Within r²SCAN+rVV10, TiBr4 adsorbed on a full inhibitor layer of aniline (bound by aniline → C6H6N* + ½ H2; 4.5 per nm²), less one molecule per cell, on clean (100) surface of TiN (A = 1.78 nm² per cell) (remark: not checked against measurements) is found to have a molecular adsorption energy, E(surface + molecule) − E(surface) − E(molecule) of -0.66 eV.
Within transition-state theory on rev-vdW-DF2//r²SCAN+rVV10, the reaction [C4H10O3P]* + Mo(PhEt)2 → [C4H10O3P]Mo(PhEt)* + PhEt (Mo(PhEt)2 = bis(ethylbenzene)molybdenum) at a full inhibitor layer of butylphosphonic acid (bound by BuPO3H2 + OH* → PC4H10O3* + H2O; 3.4 per nm²), less one molecule per cell, on amorphous SiO2 with 4.1 OH per 100 Å² of surface (1.45 nm² periodic slab, gas held at 10 Pa) (remark: not checked against measurements; no saddle was found; one patch of a glass that a learned potential made; the products lie above the transition state; the slab has a lower form; with estimated vibrations) is found to have a log10 of the reaction probability at 250 °C of -24.7.